First-principles data

gaseous InCl2(PH3)⁺, singlet, cation of: dichloro(phosphine)indium by ωB97X-D3(BJ) → zero-point energy EZP 0.811 eV, lowest harmonic vibrational wavenumber 44 cm-1, highest harmonic vibrational frequency 2563 cm-1
gaseous GaMe2(OMe)⁻, doublet, anion of: methoxodimethylgallium by ωB97X-D3(BJ) (remark: the ion is at best metastable) → zero-point energy EZP 3.016 eV
gaseous Sb(SH), name: (sulfanyl)antimony by ωB97X-D3(BJ) → zero-point energy EZP 0.235 eV
gaseous In(iPr)2⁻, singlet, anion of: diisopropylindium by ωB97X-D3(BJ) → zero-point energy EZP 4.960 eV
gaseous Ir(iPr-amd), name: (N,N'-diisopropylacetamidinato)iridium by ωB97X-D3(BJ) → zero-point energy EZP 6.681 eV
gaseous ZnH(NEt2)⁺, doublet, cation of: (diethylamido)hydridozinc by ωB97X-D3(BJ) → zero-point energy EZP 3.917 eV
gaseous SiF2ClBr, name: bromochlorodifluorosilane by ωB97X-D3(BJ) → zero-point energy EZP 0.258 eV, lowest harmonic vibrational wavenumber 146 cm-1, highest harmonic vibrational frequency 988 cm-1
gaseous W(C6H6)(CO)3, name: (benzene)tricarbonyltungsten by ωB97X-D3(BJ) → zero-point energy EZP 3.501 eV
gaseous GeF4(NMe3), name: tetrafluoro(trimethylamine)germanium by ωB97X-D3(BJ) → zero-point energy EZP 3.682 eV
gaseous WSF2, name: difluorosulfidotungsten by ωB97X-D3(BJ) → zero-point energy EZP 0.155 eV
gaseous GaHI2⁺, doublet, cation of: hydridodiiodogallium by ωB97X-D3(BJ) → zero-point energy EZP 0.226 eV
gaseous WCl5(NH2)⁻, doublet, anion of: amidopentachlorotungsten by ωB97X-D3(BJ) → zero-point energy EZP 0.883 eV
gaseous Al(dmae)⁺, doublet, cation of: (2-dimethylaminoethoxo)aluminium by ωB97X-D3(BJ) → zero-point energy EZP 4.016 eV
gaseous Mo(O)H⁺, triplet, cation of: hydridooxomolybdenum by ωB97X-D3(BJ) → zero-point energy EZP 0.228 eV
gaseous WOF4(NHMe2)⁺, doublet, in loosely held pieces, cation of: (dimethylamine)tetrafluorooxotungsten by ωB97X-D3(BJ) → zero-point energy EZP 2.847 eV
gaseous NHF⁺, singlet, cation of: fluorohydridonitrogen by ωB97X-D3(BJ) (remark: a ground state's spin is unsure) → zero-point energy EZP 0.366 eV